PBEsol predicts that GeHfO4 in Amm2 has a formation energy of -2.5 eV per atom.
AM05 predicts that RbBrF2 in R-3m has a formation energy of -1.8 eV per atom.
HSE06 predicts that Ru2CuAl3 in P4/mmm (remark: doubtful: it includes the strain energy of another functional's geometry) has a formation energy of -0.7 eV per atom.
PBEsol gives In2SnBr4 in C2/m a formation energy of -0.8 eV per atom.
LDA gives Ca3In2O5Se in P4/mmm a formation energy of -2.3 eV per atom.
SevenNet-l3i5 (machine-learned potential) predicts that TiAgAl3 in P3m1 has a formation energy of -0.1 eV per atom.
PET-MAD-S 1.6 (machine-learned potential) gives Sn3ZnS4 in R-3m a formation energy of -0.5 eV per atom.
PBEsol predicts that Ba2CaO3 in P-3m1 has a formation energy of -2.7 eV per atom.
HSE06 gives Pd4AgGa in Cmmm a formation energy of -0.4 eV per atom.
PET-OMAD-S (machine-learned potential) predicts that BaCaHg2As2 in P-3m1 has a formation energy of -0.7 eV per atom.
MACE-MPA-0 (machine-learned potential) predicts that BaTiAs2O8 in C2/m has a formation energy of -2.2 eV per atom.
SevenNet-0 (machine-learned potential) gives TlNaBi2Ti4O12 in Amm2 a formation energy of -2.4 eV per atom.